| formula | space group | case | functional | result |
|---|---|---|---|---|
| LiAsTe₂ | R3̄, no. 148 | - | r²SCAN | mass per unit volume 4.61 g/cm3; decomposition energy (negative if stable) 39 meV atom⁻¹; E_coh per atom 2.66 eV/atom |
| Mg₆VO₇ | R3̄, no. 148 | start: HSE06 | G0W0 from HSE06 | G0W0 quasiparticle band gap with an HSE06 starting point 4.50 eV; minimum spin-conserving direct band gap (HSE06+G0W0) 4.59 eV; CBM exchange splitting (G0W0, HSE06 starting point) 0.00 eV; energy separation between spin-up and spin-down valence band maxima from one-shot GW on HSE06 0.00 eV |